Task: estimate the r2SCAN+rVV10 result for a gain peak (mostly the O-H stretch of OH bonded to Hf and Si) in the infrared difference spectrum (after less before, reacting groups only, field normal to the surface, 20 cm-1 line width) of the step O-HfCl3* + MeNH2 → O-HfCl2(NHMe)* + HCl (earlier: HfCl4 binds at O-H and loses Cl as HCl) on α-cristobalite SiO2(101) with 4.9 single silanols per nm² (1.6 nm² cell) (remark: such values missed their lab check in r2SCAN+rVV10; the product may have lower forms).
Answer: wave number (harmonic) 3669 cm⁻¹